Simulation summary

monoclinic zirconia, Sc-vacancy pair (Sc_Zr–V_O), charge +2, spin 1/2, on the O site with 3 Zr at a mean 2.09 Å, about C1 symmetry, nucleus: Zr with 7 O at 2.03 to 2.27 Å, 2.22 Å from the atom with the most spin / DD-PBE0 on HSE06 geometries (remark: the isotropic part lacks core polarization) / ⁹¹Zr anisotropic hyperfine coupling constant b (A∥ = a + 2b): -0.47 MHz
HfZrO4 (HZO) (No. 7), Al-H pair (Al_Hf–H_i), polar orthorhombic phase, Hf and Zr in alternate (001) planes, charge -1, spin 1/2, about C1 symmetry, nucleus: Zr with 7 O at 2.04 to 2.31 Å, 3.55 Å from the atom with the most spin / r²SCAN on HSE06 geometries (remark: hardly checked against measurements for such a metal; this charge is never the stable one; the orbital term is left out, and may be large; the isotropic part lacks core polarization; in a test radical the isotropic part was over 25% off the all-electron value) / ⁹¹Zr anisotropic hyperfine coupling constant b (A∥ = a + 2b): 0.53 MHz